Q: What does G0W0@ωB97X-D3(BJ)//ωB97X-D3(BJ) give for gaseous Zr(vinyl)(NMe2)3 (name: tris(dimethylamido)(vinyl)zirconium) (remark: not checked against measurements)?
A: The binding energy of occupied level 1 (counted from the highest, with levels of like energy grouped) is 8.1 eV, the binding energy of occupied level 2 (counted from the highest, with levels of like energy grouped) is 8.3 eV, the binding energy of occupied level 3 (counted from the highest, with levels of like energy grouped) is 9.1 eV, the binding energy of occupied level 4 (counted from the highest, with levels of like energy grouped) is 9.4 eV, the binding energy of occupied level 5 (counted from the highest, with levels of like energy grouped) is 10.9 eV and the binding energy of occupied level 6 (counted from the highest, with levels of like energy grouped) is 11.1 eV.